Simulation summary

| crystal | system | method | remark | log10 of the rate constant of the reaction from the adsorbed state in s⁻¹ (250 °C) |
|---|---|---|---|---|
| amorphous SiO2 with 4.1 OH per 100 Å² of surface | reaction [C2H3O2]* + HfI4 → I* + [C2H3O2]HfI3 at a full inhibitor layer of acetic acid (bound by AcOH + OH* → C2H3O2* + H2O; 3.4 per nm²), 1.45 nm² surface unit cell, gas-phase pressure of 10 Pa | transition-state theory on HSE06-D3(BJ)//r2SCAN+rVV10 | not checked against measurements; one patch of a glass that a learned potential made; the slab has a lower form; with estimated vibrations | -7.3 |
| amorphous HfO2 with 6.7 OH per 100 Å² of surface | reaction Hf(NMe2)4 → HfC8H24N4(H)* (in which the surface's O-H bond parts, with what it took from the surface in brackets; Hf(NMe2)4 = tetrakis(dimethylamido)hafnium) at a full inhibitor layer of benzenethiol (bound by PhSH + OH* → C6H5S* + H2O; 4.2 per nm²), less one molecule per cell,, 1.19 nm² surface unit cell, gas-phase pressure of 10 Pa | transition-state theory on ωB97M-V//r2SCAN+rVV10 | not checked against measurements; an unconfirmed saddle; one patch of a glass that a learned potential made; with estimated vibrations | 9.2 |
| amorphous Si3N4 with 4.3×10¹⁴ cm⁻² NH2 and 4.3×10¹⁴ cm⁻² NH | reaction N-H* + Hf(MeCp)2Me(OMe) → N-Hf(MeCp)2Me* + MeOH (Hf(MeCp)2Me(OMe) = methoxo(methyl)bis(methylcyclopentadienyl)hafnium) at a full inhibitor layer of butanal (bound by butanal → C4H8O*; 0.9 per nm²), 1.16 nm² surface unit cell, gas-phase pressure of 10 Pa | transition-state theory on optB88-vdW//r2SCAN+rVV10 | not checked against measurements; its edge-sharing tetrahedra may be unusually reactive; one patch of a glass that a learned potential made; the slab has a lower form; with estimated vibrations | -1.1 |
| amorphous Al2O3 with 7.2 OH per nm² | reaction aniline → NHPh* + H* (by N-H scission), 1.11 nm² cell, gas at 10 Pa | transition-state theory on optB88-vdW//r2SCAN+rVV10 | r2SCAN+rVV10 missed its lab check on sticking probabilities; one patch of a glass that a learned potential made; other bonds change too; the slab has a lower form; with estimated vibrations | 0.6 |
| bare W(110) | reaction FC6H4NH2 → C6H5FN* + H* (by C-H scission), 1.13 nm² cell, gas at 10 Pa | transition-state theory on optB88-vdW//r2SCAN+rVV10 | r2SCAN+rVV10 missed its lab check on sticking probabilities; with estimated vibrations | 6.0 |
| H-terminated Si(100)-(2×1), one H per surface dimer atom | reaction Si-H* + Mo(MeCp)(CO)2(NO) → Si-Mo(CO)2(NO)* + MeCpH (Mo(MeCp)(CO)2(NO) = dicarbonyl(methylcyclopentadienyl)(nitrosyl)molybdenum), 1.18 nm² surface unit cell, gas-phase pressure of 10 Pa | transition-state theory on rev-vdW-DF2//r2SCAN+rVV10 | this method missed its lab check on sticking probabilities; with estimated vibrations | -6.6 |
| clean (0001) surface of ruthenium | reaction Si(OH)(OtBu)3 → Si(OtBu)3* + OH* (Si(OH)(OtBu)3 = tris(tert-butoxy)(hydroxy)silane), 1.01 nm² surface unit cell, gas-phase pressure of 10 Pa | transition-state theory on rev-vdW-DF2//r2SCAN+rVV10 | this method missed its lab check on sticking probabilities; a lower path may exist; crowded by its periodic images; with estimated vibrations | 2.2 |